Simulation summary

According to DFT-HSE06, Tl2ZrCl4Br2 in No. 12 has a shortest distance between two atoms of 2.463 Å. At the DFT-r2SCAN level, Ni2Sn2Sb in No. 11 shows a shortest distance between two atoms of 2.564 Å. According to DFT-r2SCAN, Rh4NiZn in No. 12 has a shortest distance between two atoms of 2.610 Å. According to DFT-r2SCAN, FeIr2Ni8 in No. 12 has a shortest distance between two atoms of 2.471 Å. According to DFT-r2SCAN, SrAg3Ga2 in C2/m has a shortest distance between two atoms of 2.466 Å. At the DFT-HSE06 level, CaZnAs in No. 12 shows a shortest distance between two atoms of 2.581 Å. At the DFT-HSE06 level, La2MnNiO6 in P21/c shows a shortest distance between two atoms of 1.893 Å. According to DFT-r2SCAN, SrSb2 in P21/m has a shortest distance between two atoms of 2.898 Å. According to DFT-r2SCAN, Pd2Au3CuSn6 in No. 12 has a shortest distance between two atoms of 2.721 Å. At the DFT-r2SCAN level, V4Mo5 in C2/m shows a shortest distance between two atoms of 2.628 Å. At the DFT-r2SCAN level, La2AuP2O in No. 12 shows a shortest distance between two atoms of 2.216 Å. At the DFT-PBEsol level, the (10-10) face of Fe in No. 191 (4.5 Å thick film) (remark: doubtful) shows a shortest distance between two atoms of 2.365 Å.